Within a search for hops corrected in HSE06 (with a learned potential, which alone relaxed some or all structures), tetragonal CaCuF4 (space group I4/mcm) (ion: F, by: vacancy, directions: 3) is found to have a migration barrier for F by vacancies in all three directions, by HSE06 of 0.79 eV.